First-principles data

- Cu1 Ga2 Y2 (P4/mbm): DFT (r2SCAN) ρλ figure of merit along the worst transport axis 20.8 ×10⁻¹⁶ Ω m², transport spin polarisation 1 %
- Hf1 Ir1 Ru1 Zn1 (F-43m), Mössbauer signal from 99Ru nuclei: DFT (r2SCAN) isomeric shift of ruthenium referred to Ru metal -0.45 mm/s, Mössbauer quadrupole coupling of ruthenium 0.00 mm/s